Calculated properties

formula & symmetry & functional & remark & formation energy [eV/atom] & measured \\
\hline
RhCu₂Al & P4mm & SCAN+rVV10 & - & -0.47 & - \\
GaIn2B2N5 & Cm & GGA-PBEsol & - & -0.29 & - \\
Sc₂Hf₃N₄ & P3̄m1 & PET-OMAD-S (machine-learned potential) & - & -1.87 & - \\
Zr₂As & I4/mmm & r²SCAN & - & -1.02 & - \\
InAlSe₂Te & Cm & rVV10 & - & -0.45 & - \\
Zn2SiO4 & Pbam & r²SCAN & - & -2.09 & Zn2SiO4 (R-3): formation enthalpy = -1636.7 kJ/mol (298 K) \\
SrLaKSSe₂ & Cmcm & SOGGA & doubtful: it includes the strain energy of another functional's geometry & -1.59 & - \\
Mg₂AgGaTe₄ & I4̄2m & DFT-LDA & - & -0.50 & - \\
Ca2Co2AgAuGe4 & C222 & MS1 & not the ground state; doubtful: it includes the strain energy of another functional's geometry & -0.43 & - \\
Y2AuGe & Amm2 & PET-OMat-S (machine-learned potential) & - & -0.91 & - \\
BaPtH₂ & R3̄m & r²SCAN & - & -0.70 & - \\
Ba₃Ti₂Te₆ & I4/mmm & HSE & - & -1.44 & - \\